{"compound": "MgSiN2", "space_group": "R3m", "method": "PET-MAD-S 1.6 (machine-learned potential)", "energy of formation [eV/atom]": -1.03}
{"compound": "YBAlN3", "space_group": "P21", "method": "PBE", "energy of formation [eV/atom]": -1.20}
{"compound": "As3GaN4", "space_group": "P3m1", "method": "PBE+D3", "remark": "doubtful: it includes the strain energy of another functional's geometry", "energy of formation [eV/atom]": 0.54}
{"compound": "HfW2Ge3Si3", "space_group": "I4mm", "method": "PBEsol", "energy of formation [eV/atom]": -0.28}
{"compound": "SnZn5", "space_group": "R32", "method": "PBE", "energy of formation [eV/atom]": 0.09}
{"compound": "Sn5SbAs6", "space_group": "Cm", "method": "PET-OMAD-S (machine-learned potential)", "energy of formation [eV/atom]": -0.01}
{"compound": "MnPtFe6", "space_group": "P4/mmm", "method": "PET-OMat-S (machine-learned potential)", "energy of formation [eV/atom]": 0.01}
{"compound": "PbGaTa6", "space_group": "Pm-3", "method": "PBE", "energy of formation [eV/atom]": 0.12}